Computed values

According to r²SCAN ΔSCF, a Sn–O defect pair (Sn<sub>Hf</sub>–O<sub>i</sub>) in baddeleyite-type hafnia (charge +2, atom: Hf with 8 O at 2.04 to 2.26 Å, 2.3 Å from the defect) (remark: such values missed their lab check, which had only other elements; the frozen core may make Hf's shifts 10 to 20% too large) has a core-level Hf 4f binding-energy shift (relative to the perfect crystal) of 0.72 eV, an initial-state part of the Hf 4f shift (relative to the perfect crystal) of 0.74 eV and a final-state (screening) part of the Hf 4f shift (relative to the perfect crystal) of -0.02 eV.

At the PBEsol ΔSCF on HSE06 geometries level, a Hf atom (bonded to 5 O at 2.03 to 2.31 Å; 2.1 Å from the defect's centre; 2.8 Å into the amorphous HfO2 from the interface) at an O vacancy (charge -1; spin moment 1 μB; 1.7 Å into the amorphous HfO2 from the interface) in a stack of amorphous Al<sub>2</sub>O<sub>3</sub> capped with amorphous HfO<sub>2</sub> (remark: atoms' shifts narrowly missed their lab check; one small model of the interface; the mean of any spin-split line; includes a wider rearrangement of the stack; the frozen core made Hf's shifts 21% too large in test molecules) shows a core-level Hf 4f binding-energy shift (relative to the mean line inside the amorphous HfO2 without the defect) of -0.93 eV.

According to PBEsol ΔSCF on r²SCAN geometries, a Hf atom (bonded to 5 O at 2.00 to 2.14 Å and 1 F at 2.06 Å; bonded to the added F; 3.1 Å into the amorphous HfO2 from the electrode's outer plane) at interstitial F (2.5 Å into the amorphous HfO2 from the electrode's outer plane) in a stack of a-HfO<sub>2</sub> between two TiN(001) contacts (5.2 extra O/nm²) (remark: atoms' shifts narrowly missed their lab check; one small model of the interface; the stack has a lower, rebuilt form; includes a wider rearrangement of the stack; atoms move off their sites; the frozen core made Hf's shifts 21% too large in test molecules) has a core-level Hf 4f binding-energy shift (relative to the same atom without the defect) of -0.24 eV, an initial-state part of the Hf 4f shift (relative to the same atom without the defect) of -0.36 eV and a final-state (screening) part of the Hf 4f shift (relative to the same atom without the defect) of 0.12 eV.

At the HSE06 ΔSCF level, a Hf atom (bonded to 6 O at 2.00 to 2.67 Å and 1 H at 2.15 Å; bonded to the added H; 1.2 Å into the monoclinic HfO2 from the interface) at an O vacancy with added 2 H (charge +2; 0.1 Å into the monoclinic HfO2 from the interface) in a stack of monoclinic HfO2(001) on amorphous SiO2 (remark: atoms' shifts narrowly missed their lab check; one small model of the interface; the frozen core made Hf's shifts 21% too large in test molecules) shows a core-level Hf 4f binding-energy shift (relative to the same atom without the defect) of 0.76 eV.

According to HSE06 ΔSCF on r²SCAN geometries, a vacancy of Hf next to a vacancy of O in HfZrO4 (Pc) (polar orthorhombic phase, Hf and Zr in alternate (001) planes, charge -2, on the O site with 2 Hf at 2.04 to 2.13 Å and 1 Zr at 2.17 Å, atom: Hf with 6 O at 2.00 to 2.23 Å, 2.3 Å from the defect) (remark: such values missed their lab check, which had only other elements; the frozen core may make Hf's shifts 10 to 20% too large) has a core-level Hf 4f binding-energy shift (relative to the perfect crystal) of -0.15 eV.